Ga4 Pd1 Pt1 Sc2, (010) film, ≈8-Å-thick layer with the outermost Ga substituted by Sn, indices in the ordered crystal's lattice basis; DFT-PBEsol; work function: 4.12 eV